FeSi-type PtGa / linear response in PBEsol / electron-phonon coupling λ: 0.23
LaP3O9 (space group C2221) / r²SCAN, of the electrons alone, at long wavelengths / refractive index: 1.629 / birefringence: 0.055; vs expt.: LaP3O9 (amorphous): refractive index = 1.6 (at 546.06 nm, melt-quenched glass)
rhombohedral Li<sub>4</sub>ZnSb<sub>2</sub> (space group #160) / r²SCAN+rVV10 / magnetic moment: 0.00 μB per atom
cubic ordered Hf<sub>0.5</sub>Zr<sub>0.5</sub>Tc (space group #225) / isotropic Eliashberg theory in r²SCAN / superconducting temperature by isotropic Eliashberg theory in r2SCAN: 0.3 K